Simulation summary

amorphous SiO2 with 4.1 OH per nm², reaction Mo(MeCp)(CO)2(NO) → Mo(MeCp)(CO)(NO)* + CO (Mo(MeCp)(CO)2(NO) = dicarbonyl(methylcyclopentadienyl)(nitrosyl)molybdenum), 1.45 nm² cell by r2SCAN+rVV10 (remark: one patch of a glass that a learned potential made; the slab has a lower form) -> length of the new Mo-O bond in the product 2.24 Å
m-HfO2(-111) surface with mixed hydroxylation, 2.3 bridging and 2.3 terminal OH per nm², reaction O-H* + MoO2Cl2 → O-MoO2Cl* + HCl (first ligand exchange), in-plane supercell area 1.31 nm² by r2SCAN+rVV10 -> length of the new Mo-O bond in the product 1.78 Å
non-crystalline TiO2 with 4.1 surface OH groups per square nanometer, reaction MoCl5 → MoCl4* + Cl* (with one of the surface's O pulled off it and onto the Mo), in-plane cell area 1.46 nm² by r2SCAN+rVV10 (remark: one patch of a glass that a learned potential made; other bonds change too) -> length of the new Mo-O bond in the product 1.65 Å, length of the new Cl-Ti bond in the product 2.28 Å
hydroxylated m-ZrO2(-111) with 4.5 bridging OH/nm², reaction O-H* + Mo(NtBu)2(NMe2)2 → O-Mo(NtBu)2(NMe2)* + HNMe2 (Mo(NtBu)2(NMe2)2 = bis(tert-butylimido)bis(dimethylamido)molybdenum), in-plane cell area 1.33 nm² by r2SCAN+rVV10 -> length of the new Mo-O bond in the product 2.02 Å